First-principles data

crystal  system  theory  remark  result
reaction SiClOC(CH3)(CHC(CH3)(O))* → acac* + SiCl* on Sc/Si-terminated ScSi(010) (axes c < a < b)  acac: acetylacetonate  RPBE//rev-vdW-DF2  not checked against measurements; the program warned about an electronic state; a bond is so stretched that an adsorbate may be little more than its pieces  Δ_rE for separately adsorbed species -0.79 eV
a-SiO₂ with a surface OH coverage of 4.1 per nm²  reaction [C5H9O2]* + Hf(NMe2)4 → NMe2* + [C5H9O2]Hf(NMe2)3 (Hf(NMe2)4 = tetrakis(dimethylamido)hafnium) at a full inhibitor layer of pivalic acid (bound by tBuCOOH + OH* → C5H9O2* + H2O; 2.8 per nm²), less one molecule per cell,, cell footprint 1.45 nm²  r2SCAN+rVV10  not checked against measurements; one patch of a glass that a learned potential made; the separated products may be too high; the slab has a lower form  ΔE_rxn (separated reactants → separated products) -0.67 eV
clean (001) surface of germanium with 2×1 periodicity  reaction SiH3CH3(g) → SiH2CH3* + H* (dissociative adsorption; SiH2CH3 goes to the Ge atom and H to the B atom) at the two atoms of one dimer (bare Ge and bare B), cell cross-section 2.56 nm² parallel to the surface  HSE06-D3(BJ)//r2SCAN+rVV10  not checked against measurements  reaction energy with the separated reactants as the zero of energy, to the product -1.94 eV
the reaction ZnCl* → Zn* + Cl* on Cu(111)  -  r2SCAN+rVV10//rev-vdW-DF2  this method puts whole depositions too far uphill  Δ_rE for separately adsorbed species 0.11 eV
cyclo[CCCHCHCHCH](ads) → CCHCHCHCHC(ads) on the Si-terminated (110) surface of Mo₃Si  -  optB88-vdW//rev-vdW-DF2  not checked against measurements  Δ_rE for separately adsorbed species 0.56 eV
H-covered Si(001)-(2×1) with rebonded SB step edges, apart from the reacting sites  reaction SnCl4(g) → SnCl3* + Cl* (dissociative adsorption) at two neighbouring rebonded atoms at a step's foot (bare Si and bare Si), cell cross-section 4.73 nm² parallel to the surface  rev-vdW-DF2//r2SCAN+rVV10  not checked against measurements  reaction energy with the separated reactants as the zero of energy, to the product -3.50 eV
otherwise uncovered Si(001)-2×1 surface, one C atom buried just below the reacting site  reaction GeH3* → GeH2* + H* (decomposition of an adsorbed fragment; the group's H moves to a surface Si atom that is three or more bonds from its site, and its Ge atom bonds to a surface Si atom that is two bonds from its site) at the two atoms of one dimer (Si-GeH3 and Si-H), cell cross-section 2.36 nm² parallel to the surface  r2SCAN+rVV10  not checked against measurements; other bonds change too  E_rxn -1.61 eV
c-[C(CH)CHCHCHCH]* + O* → c-[C(C)CHCHCHCH]* + OH* on Ir(111)  -  rev-vdW-DF2  not checked against measurements  Δ_rE for separately adsorbed species 0.28 eV
reaction Ir(Me-amd)(CO)2* → Ir(CH3NC(CH2)NCH3)(CO)2* + H* on Si-terminated IrSi(011) (axes b < a < c)  Me-amd: N,N'-dimethylacetamidinate  rev-vdW-DF2  this method puts whole depositions too far uphill  Δ_rE for separately adsorbed species 0.12 eV
ring ligand detachment from adsorbed Co(cyclo[CCHCHCHCH]) to form Co* and cyclo[CCHCHCHCH]* on the mixed Al–Co termination of CoAl(110)  -  r2SCAN+rVV10//rev-vdW-DF2  this method puts whole depositions too far uphill; the energy of spin polarization is rev-vdW-DF2's; the program warned about an electronic state; the slab's lower magnetic state isn't used  Δ_rE for separately adsorbed species 0.98 eV
decomposition of adsorbed RuO(C₆H₆) to adsorbed RuO and adsorbed C₆H₆ on the Ru(101̄1) surface  -  RPBE//rev-vdW-DF2  this method puts whole depositions too far uphill  Δ_rE for separately adsorbed species -0.24 eV
dissociation of adsorbed SiFN(CH₃)₂ into SiN(CH₃)₂* and F* on Si-terminated NiSi₂(111)  -  RPBE//rev-vdW-DF2  not checked against measurements  Δ_rE for separately adsorbed species -0.18 eV